Simulation summary

H interstitial at SiO2/4H-SiC interfaces on the two polar faces, 4.7 Å into the 4H-SiC from interface 2, the C face, (000-1), of 4H-SiC against SiO2, bonded to 1 C + 1 Si at charge +1, bonded to 3 Si at charge -1 by TASK (remark: one site in one model; a metastable level in HSE06; the same calculation in HSE06 missed its lab check) => transition level above valence band of 4H-SiC (+1/0) 2.21 eV, transition level above valence band of 4H-SiC (0/-1) 0.77 eV